Simulation summary

Compound & Case & Functional & Remark & Result \\
\hline
fluorinated monoclinic HfO2(-111) with a surface F density of 18.3 × 10¹⁴ cm⁻² & C atom (bonded to 2 H and 2 C; one of 2 alike) of intact adsorbed BuSH, at a coverage of 0.76/nm² & r2SCAN on r2SCAN+rVV10 geometries & the surface is metastable, as it has a lower form; a bond of the surface opens & ground-state QTAIM charge of C 0.06 e; Q_Bader of C (final state, incl. core-hole charge) -1.06 e; screening electrons gained by the adsorbate with the core hole (Bader count, which overstates charge transfer) 0.08; CLS_max − CLS_min for C 1s over like atoms (initial state) 0.29 eV \\
a single W adatom at a close-packed step of Ta(110) & - & transition-state theory on RPBE with PBEsol's prefactor & the same calculation in r2SCAN+rVV10 missed its lab check on barriers & per-path rate constant for interlayer hopping down the step at 25 °C 8.3e-28 s⁻¹; per-path rate constant for interlayer hopping down the step at 100 °C 7e-20 s⁻¹; per-path rate constant for interlayer hopping down the step at 250 °C 7.7e-11 s⁻¹; per-path rate constant for interlayer hopping down the step at 400 °C 7.8e-06 s⁻¹ \\
an O vacancy near the interface of Al2SiO5 on GaN(0001) & 1.1 Å into the amorphous Al2SiO5 from interface 2, the N face, (000-1), of GaN against Al2SiO5, total charge 0, reaction: among the atoms of the O vacancy + H2, a step that breaks Al-Si and H-H and forms Al-H, Al-H, Al-H, O-Si and Si-H & r2SCAN meta-GGA & one path at one site in one model; a more direct path may be much lower; not checked against measurements & saddle-point energy relative to the neutral site and H2 at infinite separation 1.99 eV \\
the reaction Ru(PhEt)(chd)* + O* → Ru(chd)* + cyclo[C(CH2CH3)CH(O)CHCHCHCH]* on Ru(10-15) precovered with 5.9 O per nm² & 1.69 nm² cell, PhEt: ethylbenzene, chd: 1,3-cyclohexadiene & harmonic transition-state theory on RPBE//rev-vdW-DF2 & a bond is so stretched that an adsorbate may be little more than its pieces; the layer rearranges into a higher form than its reference, and a lower one may exist; the search may have missed a lower arrangement of the layer; the barrier may be too low, as DFT didn't follow the whole path; only an estimate, as no saddle converged; may be too fast, as any rise to the separated fragments isn't counted & log10(k_f/s⁻¹) at 200 °C, per site at unit coverages -1.8; log10(k_f/s⁻¹) at 300 °C, per site at unit coverages 0.9; log10(k_f/s⁻¹) at 400 °C, per site at unit coverages 2.8 \\